Computed values

A Li$_{Zn}$ center in ZnIn$_2$TeSe$_3$ in P1, triclinic was studied in r2SCAN+rVV10 with HSE06 band edges (remark: further charges may be stable), where its acceptor level (0/-) above E$_v$ equals 0.20 eV and its acceptor level (0/-) below E$_c$ equals 1.46 eV.
The (11-20) surface of La3AgGeS7 in P63 (ending in La over S) was studied in r2SCAN meta-GGA, where its out-of-plane displacement of outer lanthanum atoms (positive away from the slab centre) equals -0.36 Å.
The (110) facet of Ag$_2$CdSiTeS$_3$ in Cm, monoclinic (half a plane of Cd termination above Te, from the bulk band edges) was studied in HSE06 hybrid DFT, where its electron affinity (EA) equals 3.8 eV.
An O$_{Bi}$ center in SrMg$_2$Bi$_2$ in P$\bar{3}$m1, trigonal (in the growth that favours it most) was studied in r2SCAN+rVV10 with HSE06 band edges, where its formation energy in the +1 charge state with the Fermi level at the valence band maximum equals 2.19 eV, its formation energy in the 0 charge state with the Fermi level at the valence band maximum equals 2.81 eV and its formation energy in the -1 charge state with the Fermi level at the valence band maximum equals 3.84 eV.
The random-alloy phase of Zn$_{0.5}$Mn$_{0.5}$Se in F$\bar{4}$3m, cubic was studied in r2SCAN meta-GGA, where its formation enthalpy equals -0.9 eV per atom.
Within r2SCAN meta-GGA, the (P$_{Te}$–Va$_{Zn}$) defect complex in zinc telluride (ZnTe) (remark: P_Te–v_Zn can rearrange into a lower defect) is found to have a double acceptor level (-/2-) above E$_v$ of 0.31 eV and a triple acceptor level (2-/3-) above E$_v$ of 1.36 eV.
Within HSE06 hybrid DFT, the (110) facet of Cd$_4$BeTe$_5$ in I$\bar{4}$, tetragonal (half a plane of Te termination above Cd, from the bulk band edges) is found to have an electron affinity (EA) of 4.1 eV.
Within r2SCAN+rVV10, the random-alloy phase of Mo$_{0.923}$Si$_{0.077}$S$_2$ in R3m, rhombohedral is found to have an atomic volume of 18 Å³/atom.
A Va$_{Ta}$ center in TaVO$_5$ in P2$_1$/c, monoclinic (site 4e at 0.44 0.75 0.8, in the growth that favours it most) was studied in r2SCAN with HSE06 band edges (remark: further charges may be stable), where its formation energy in the +3 charge state with the Fermi level at the valence band maximum equals 3.22 eV, its formation energy in the +2 charge state with the Fermi level at the valence band maximum equals 4.97 eV, its formation energy in the 0 charge state with the Fermi level at the valence band maximum equals 7.81 eV, its formation energy in the -1 charge state with the Fermi level at the valence band maximum equals 9.14 eV, its formation energy in the -2 charge state with the Fermi level at the valence band maximum equals 11.96 eV and its formation energy in the -3 charge state with the Fermi level at the valence band maximum equals 14.34 eV.
Within HSE06 hybrid DFT, a Mg$_{Sn}$ center in Mg$_4$SnSe$_6$ in Cc, monoclinic (remark: further charges may be stable) is found to have a transition level (0/2-) above E$_v$ of 1.48 eV and a transition level (0/2-) below E$_c$ of 1.20 eV.
Within RPA+ on HSE06's orbitals, interstitial N diffusion in magnesium oxide (MgO) (q = +1, unpaired electrons: 2) (remark: this method missed its lab check) is found to have a three-dimensional diffusion barrier of 2.48 eV.
FeTi$_2$(PO$_4$)$_3$ in R$\bar{3}$c, rhombohedral was studied in r2SCAN+U, where its J$_s$ equals 0.26 T.
The (010) surface of Ag2CdSnTe2Se2 in Fmm2 (ending in Ag2Te2 over CdSnSe2 and, on the other side, ending in CdSnSe2 over Ag2Te2) was studied in r2SCAN+rVV10, where its mean E$_{surf}$ equals 0.47 J/m² and its mean tensile surface stress τ (in-plane average) equals 0.9 N/m.
Within r2SCAN meta-GGA, the (001) facet of Ni$_5$Pt$_2$ in C2/m, monoclinic (Ni termination above Ni and Pt) is found to have a magnetization integrated within the sphere around each topmost Ni atom of 1.10 μB and a magnetization integrated within the sphere around each topmost Pt atom of 0.35 μB.
The (110) facet of SrMg$_2$MnN$_4$ in Pmn2$_1$, orthorhombic (Sr termination above N) was studied in r2SCAN meta-GGA, where its directionally averaged tensile surface stress equals 1.2 N/m.
The (100) facet of ordered SnTe$_{0.25}$Se$_{0.75}$ in Pm, monoclinic (Sn termination above TeSe and, on the other side, Sn termination above 2 Se, Sn and Sn) was studied in r2SCAN+rVV10, where its mean E$_{surf}$ equals 0.39 J/m² and its mean tensile surface stress τ (in-plane average) equals 0.4 N/m.